Calculated properties

NbTaO5 (P2/m, #10)
functional: DFT (PBE)
computed largest eigenvalue gap in the neighborhood of the Fermi level: 1.824 eV
computed gap between the highest occupied and lowest unoccupied levels: 1.824 eV

orthorhombic tridymite (SiO2) (C2221, #20), (110) surface, thickness t = 13.1 Å
functional: DFT-LDA
IP: 7.25 eV
observed: SiO2 (amorphous): ionisation energy 9.4 eV

ordered WSi1.5Ge0.5 (010) surface (Amm2, #38), thickness t = 6.9 Å
functional: DFT-LDA
computed bandgap: 0.00 eV

Ge3Si2C (Cm, #8), arsenic dopant on a germanium site (next to 1 C), substitution level 1/18
functional: DFT (PBEsol)
ΔE_sub: 0.46 eV

MoPt2 (Immm), (010) surface, 5.9 Å film
functional: DFT (PBEsol)
work function Φ: 4.93 eV

SiC (P3m1, #156), phosphorus dopant on a carbon site (site 2 of 5), substitution level 1/20
functional: DFT (PBE)
remark: doubtful
ΔE_sub: 2.47 eV

GaAlAs2 (Pmn21), (100) surface, 4.1 Å film
functional: DFT (PBE)
electron affinity: 3.70 eV

Sn2Ge2H, sheet, with Cl for the outermost H
functional: DFT (PBE)
remark: doubtful
work function Φ: 6.27 eV

LaO (110) surface (Fm-3m, #225), thickness t = 7.2 Å
functional: DFT (PBEsol)
avg. NN distance r_NN: 2.434 Å
film thickness (nucleus to nucleus): 5.389 Å
minimum interatomic distance: 2.403 Å

ScSbSe2Te (R3m, #160)
functional: MACE-MPA-0+D3(BJ) (machine-learned potential)
min. optical phonon freq. at Γ (imag. as negative): 56.40 cm-1

Ga5P2AsSb2 (Cm, #8), neutral gallium-on-antimony antisite (site 2 of 2), 30-site supercell
functional: DFT (PBEsol)
total magnetization of the cell: 0.030 μ_B
largest on-site spin moment: 0.003 μ_B

Nb2Ca5SrO8 (I4/mmm, #139)
functional: DFT (PBEsol)
ΔH_f: -2.48 eV atom⁻¹